DFT results

Sc₂Pt (Pnma, No. 62)
functional: r2SCAN
resistivity at 300 K (a): 210 μΩ cm
resistivity at 300 K (b): 86 μΩ cm
resistivity at 300 K (c): 100 μΩ cm

Sr₃ZnIn (Cmcm, No. 63)
functional: r2SCAN
resistivity at 300 K (a): 79 μΩ cm
resistivity at 300 K (b): 62 μΩ cm
resistivity at 300 K (c): 74 μΩ cm

Zr2Cu (I4/mmm)
functional: r2SCAN
resistivity at 300 K (a): 32 μΩ cm
resistivity at 300 K (c): 42 μΩ cm

SrAu₃In₃ (Pmmn, No. 59)
functional: PBEsol + spin-orbit coupling
resistivity at 300 K (a): 19 μΩ cm
resistivity at 300 K (b): 29 μΩ cm
resistivity at 300 K (c): 34 μΩ cm

Zr5Sn3B (P63/mcm)
functional: r2SCAN
resistivity at 300 K (a): 110 μΩ cm
resistivity at 300 K (c): 29 μΩ cm

CuGeAsTe (R3m, No. 160)
functional: r2SCAN
resistivity at 300 K (a): 44 μΩ cm
resistivity at 300 K (c): 69 μΩ cm

CaZnGe (P-6m2)
functional: r2SCAN
resistivity at 300 K (a): 88 μΩ cm
resistivity at 300 K (c): 350 μΩ cm

TiCu3 (Pmmn)
functional: r2SCAN
resistivity at 300 K (a): 34 μΩ cm
resistivity at 300 K (b): 19 μΩ cm
resistivity at 300 K (c): 42 μΩ cm